Compound & Space group & System & Theory & Remark & Result \\
\hline
CaZn$_4$Si$_3$ & #123 & point defect Ca$_\text{i}^{0}$, 32-atom supercell, elemental reference states & r2SCAN meta-GGA & - & E$_f$ 1.1 eV \\
Ag$_2$V$_3$S$_6$Se & #189 & (10-10) surface, d$_{slab}$ = 4.7 Å & r²SCAN+rVV10 & - & density of electronic states g(E) within roughly 0.2 eV on either side of the Fermi level 0.534 states/eV per atom \\
Hg$_2$PCl$_2$ & #12 & point defect Ag$_\text{Hg}$ (next to 1 Cl and 1 P), 1 out of 12 & r²SCAN+D4 & doubtful: it includes the strain energy of another functional's geometry & energy of substitution 0.9 eV \\
half-Heusler MgCuSb & #216 & - & r2SCAN meta-GGA & - & theoretical energy band gap 0.0 eV \\